DFT results

crystal  symmetry  theory  remark  mixing energy relative to Y$_2$ScAlN$_4$ and In$_2$ScAlN$_4$ in the P2/m structure [meV atom⁻¹]
YInScAlN4  P2/m  PBE  doubtful: the cell and its end members may not have kept one structure  -32.51